Simulation summary

r2SCAN run on ThRhAl (P-62m) finished: formation enthalpy = -0.95 eV per atom
r2SCAN run on Ti2PbO6 (Pbcn) finished: average surface energy γ_avg of the Wulff particle = 1.032 J/m², surface area fraction of the dominant form on the equilibrium crystal shape = 43 %, Wulff shape flatness = 1.04, particle elongation (Gibbs–Wulff construction) = 1.05, sphericity Ψ of the equilibrium particle shape = 0.94, nanoparticle formation energy (size 5 nm) = -2.434 eV per atom